Calculated properties

With DFT (PBEsol), we obtain for Cd3Li2MgSc2Te8 [C2] a formation energy of -0.71 eV per atom.
Calculations on AuPdSb4 [P4/mmm] with DFT (PBEsol) yield a B0 of 92 GPa.
With PBEsol+D3(BJ), we obtain for MgZn5Ge3O12 [P1] (remark: doubtful) a directionally averaged hole effective mass (harmonic mean) of 4.553 m_e.
With DFT (PBEsol), we obtain for a neutral Co-on-Fe antisite (next to 6 Co, 1 Fe and 7 Ga) in Fe3Co2Ga3 [R3m] (48-atom cell, from the pure elements) an energy of formation of -0.41 eV.
With DFT (PBEsol), we obtain for the (11-20) surface of CaIrGaAl [R3m] (4.3 Å film) an E_surf of 1.21 J/m^2.
With r2SCAN meta-GGA, we obtain for CaMgNi3O8 [Cm] a formation energy of -1.63 eV per atom.
With r2SCAN meta-GGA, we obtain for the (110) surface of Ca3Al2Ge4 [C2/m] (11.5 Å film) a mean distance to the closest neighbouring atom of 2.682 Å, a vertical distance between the film's topmost and bottommost nuclei of 10.46 Å and a smallest interatomic separation of 2.476 Å.
With MACE-MPA-0 (machine-learned potential), we obtain for the Os2PuSi2 (1 0 0) surface [I4/mmm] (4.1 Å thick film) an E_surf of 2.07 J/m^2.
Calculations on the point defect Ga_Al (site 1 of 2) in Al4TaTi3 [C2/m] (1/16 substitution) with TM (remark: doubtful: the cell isn't fully relaxed) yield a DOS within ~0.4 eV of EF of 0.730 states/eV per atom.
Calculations on Br3Cs4Cu [Cmmm] with DFT (PBEsol) yield a mean electronic dielectric constant ε∞ of 3.069 and a long-wavelength index of refraction (isotropic average) of 1.752.
With r2SCAN meta-GGA, we obtain for the AuPd4Sn (1 0 0) surface [C2/m] (8.4 Å thick film) a mean distance to the closest neighbouring atom of 2.724 Å, a vertical distance between the film's topmost and bottommost nuclei of 6.808 Å and a smallest interatomic separation of 2.698 Å.
Calculations on HfCrRuAl [F-43m] with DFT (PBEsol) yield a V/N of 15.1 Å³ per atom.
Calculations on the CaP2Pd4 (0 0 1) surface [P42/mnm] (9.2 Å thick film) with rev-vdW-DF2 yield a DOS within ~0.2 eV of EF of 0.580 states/eV per atom.
With PET-OMat-S (machine-learned potential), we obtain for Al3Cu8 [C2/m] a V/N of 12.4 Å³ per atom.
With vdW-DF3-opt2, we obtain for the point defect Ga_Si (site 1 of 2) in CGe3Si2 [P3m1] (1/18 substitution) a DOS within ~0.4 eV of EF of 0.097 states/eV per atom.
Calculations on the Mg4NiO5 (1 0 0) surface [C2/m] (12.8 Å thick film) with SevenNet-l3i5+D3(BJ) (machine-learned potential) yield an E_surf of 3.36 J/m^2.
With EAM (force field), we obtain for the L12 Pt3Zr (1 1 1) surface (9.2 Å thick film) an E_surf of 1.74 J/m^2.
Calculations on the PRh3Y (1 0 0) surface [I4mm] (5.9 Å thick film) with vdW-DF-C09 (remark: doubtful: it includes the strain energy of another functional's geometry) yield an E_surf of 2.22 J/m^2.
Calculations on the LaSc5Zn4 (1 1 0) surface [P4/mmm] (9.4 Å thick film) with r2SCAN meta-GGA yield an E_surf of 1.26 J/m^2.
Calculations on AlN2Ta [P3m1] with HSE06 hybrid DFT (remark: doubtful: it includes the strain energy of another functional's geometry) yield a formation energy of -0.91 eV per atom.
Calculations on the point defect B_Si (site 2 of 2) in ordered Sn0.25Si0.25Ge0.5 [P-4m2] (1/6 substitution) with DFT (PBEsol) yield a substitution energy of 1.04 eV.
With r2SCAN meta-GGA, we obtain for Ca substituting for Lu in LuH3 [P-3c1] (1 in 6) a substitution energy of 1.98 eV.
With r2SCAN meta-GGA, we obtain for the point defect V_Na^{×} in NaHF2 (sodium bifluoride) [Pnnm] (32-atom supercell, referenced to the pure elements) an energy of formation of 7.84 eV.
Calculations on AlNi2Pt3 [Cmmm] with EAM (force field) (remark: without LO-TO splitting) yield a highest Γ-point phonon frequency of 291 1/cm.
With DFT (PBEsol), we obtain for the ClKORb2 (1 1 0) surface [Cmcm] (7.9 Å thick film) an E_vac − E_CBM of 0.98 eV.
Calculations on the AgAuLa2Mg4 (1 1 0) surface [Amm2] (6.0 Å thick film) with WC (remark: doubtful: it includes the strain energy of another functional's geometry) yield an E_surf of 1.29 J/m^2.
With r2SCAN meta-GGA, we obtain for AgBS2 [C2/c] a smallest interatomic separation of 1.922 Å.
Calculations on the Ag2InSr2 (1 0 0) surface [C2/c] (10.2 Å thick film) with DFT (PBEsol) yield a DOS within ~0.2 eV of EF of 0.615 states/eV per atom.
Calculations on the α-tin (3 1 1) surface (hydrogen-terminated film, 9.9 Å thick) with SCAN+rVV10 yield a theoretical Eg^dir of 0.597 eV. Experimentally, bulk Sn (α, Fd-3m) has a band gap of 0.0 eV (0 K).
Calculations on the BaLa2Se3 (10-10) surface [P-3m1] (15.0 Å thick film) with DFT (PBEsol) yield an E_surf of 1.17 J/m^2.
Calculations on the Mo4V (1 0 0) surface [C2/m] (18.9 Å thick film) with HSE06 hybrid DFT yield a work function Φ of 4.14 eV.
Calculations on the (0001) surface of Ti3Mo2 [R-3m] (4.6 Å film) with HSE06 hybrid DFT yield a theoretical band gap of 0.00 eV.